DFT-PBE run on Mo3P (space group I-42m), -2.25% uniaxial strain along [001], other dimensions held (remark: doubtful: it includes the strain energy of another functional's geometry) finished: energy difference ΔE with respect to the unstrained lattice = 31.43 meV/atom
PET-OMat-S+D3(BJ) (machine-learned potential) run on ordered W0.75Mo0.25Se2 (space group P-6m2), +1% biaxial strain in the (0001) plane finished: energy difference ΔE with respect to the unstrained lattice = 2.653 meV/atom, average in-plane normal stress (+ tensile, − compressive) = 2.114 GPa
Tersoff (force field) run on 3C-SiC, -0.5% biaxial strain in the (001) plane finished: energy difference ΔE with respect to the unstrained lattice = 0.682 meV/atom, average in-plane normal stress (+ tensile, − compressive) = -2.122 GPa
DFT-PBE run on PbBi (space group P4/mmm), -3% biaxial strain in the (110) plane (remark: doubtful) finished: energy difference ΔE with respect to the unstrained lattice = 4.626 meV/atom
LAK run on Ba2TiSnO6 (space group P4/mmm), +1.5% uniaxial strain along [110] finished: energy difference ΔE with respect to the unstrained lattice = 2.228 meV/atom, uniaxial stress (+ tensile, − compressive) = 4.004 GPa
DFT (LDA) run on MgZnO2 (space group P-4m2), +2% biaxial strain in the (001) plane finished: energy difference ΔE with respect to the unstrained lattice = 2.575 meV/atom, average in-plane normal stress (+ tensile, − compressive) = 1.785 GPa
PET-OMat-S (machine-learned potential) run on Fe3Co2Ni (space group Cmmm), +1.5% uniaxial strain along [100] finished: energy difference ΔE with respect to the unstrained lattice = 0.958 meV/atom, uniaxial stress (+ tensile, − compressive) = 1.688 GPa
PET-MAD-S 1.6 (machine-learned potential) run on ordered ZnS0.6Te0.4 (space group R3m), -1% uniaxial strain along [11-20] finished: energy difference ΔE with respect to the unstrained lattice = 0.672 meV/atom, uniaxial stress (+ tensile, − compressive) = -0.871 GPa